crystal  symmetry  case  functional  remark  change in relaxed cleavage energy per platinum atom (energy of segregation from the crystal to the cleaved surface, negative means embrittlement) [eV]  relative change in relaxed cleavage energy compared with the pristine crystal [%]
cobalt metal  No. 194  cleavage fracture on a (0001) plane decorated with Pt_Co substitutional defects, Γ_Pt = 4.78 nm⁻² (1 per 4 primitive 2D cells), cell charge q = 0, cleaved between atomic planes spaced by 1.98 Å  r2SCAN+rVV10 on rescaled PBEsol geometries  the same calculation in PBEsol missed its lab check  -0.55  -8.3